Computed values

Within DFT-PBEsol, hexagonal HfTiAl [P6_3/mmc, No. 194] is found to have a near-Fermi-level density of states (DOS, window half-width ≈ 0.2 eV) of 1.110 states/eV per atom, an isotropic shear modulus μ (Hill approximation) of 57.15 GPa, a VRH Young's modulus of 147.9 GPa, a C11 of 200.5 GPa, a C12 of 117.5 GPa and a C13 of 48.87 GPa.